Computed values

Task: estimate the r2SCAN+rVV10 result for a free-standing Hf0.5Zr0.5O2 slab (parent phase: monoclinic P21/c, orientation: (-111), cation layers: 8) (Hf planes alternating with Zr planes, H2O coverage: 4 per 44 Å² cell on each face) (remark: not checked against measurements; some molecules are loosely bound and turn easily; sensitive to the arrangement of H).
Answer: change from the bulk in the spacing between cation layers 1 and 2 (counted from the face with the higher vacuum level) -0.2 %, change from the bulk in the spacing between cation layers 2 and 3 (counted from the face with the higher vacuum level) 0.1 %, change from the bulk in the spacing between cation layers 3 and 4 (counted from the face with the higher vacuum level) 0.1 %, change from the bulk in the spacing between cation layers 4 and 5 (counted from the face with the higher vacuum level) 0.0 %, change from the bulk in the spacing between cation layers 5 and 6 (counted from the face with the higher vacuum level) 0.1 % and change from the bulk in the spacing between cation layers 6 and 7 (counted from the face with the higher vacuum level) 0.1 %

Task: estimate the r2SCAN result for a Zn atom (neighbours O at 2.06, 2.07, 2.10 and 2.22 Å; H at 1.72 Å; nearest metal Zn at 3.02 Å; 1.72 Å from the defect) at interstitial H (charge -1; as H on metal; nearest metals Zn at 1.7 Å, In at 2.0 Å, In at 3.0 Å, Zn at 3.1 Å and In at 3.5 Å) in amorphous indium gallium zinc oxide with an atomic ratio of In:Ga:Zn = 5:1:3 (remark: such values missed their lab check; a learned potential made the glass; usually not the lowest form at this charge; the sign means little, as η is near 1).
Answer: quadrupole coupling C_Q of ⁶⁷Zn 15.3 MHz and field-gradient asymmetry η 0.97